Computed values

According to HSE06, Tl2ZrCl4Br2 (space group C2/m) has a calculated minimum direct band gap of 4.297 eV and an orientationally averaged effective hole mass (harmonic average) of 1.577 m_0.

At the PBEsol+U level, the Lu(Ba) defect in hexagonal perovskite barium nickel trioxide (1-in-6 replacement) shows a total magnetization of the cell of 1 Bohr magnetons and a largest single-site spin moment (m_max) of 0.868 Bohr magnetons.

At the HSEsol level, a neutral N vacancy (site 3 of 4) in B3N2As (space group P3m1) (48-atom cell) shows an average DOS within approximately ±0.4 eV of the Fermi level of 0.052 states/eV per atom.

At the r2SCAN level, the (110) L21 TiNi2Sn surface (film thickness 6.4 Å) shows a surface energy of 1.62 J/m^2.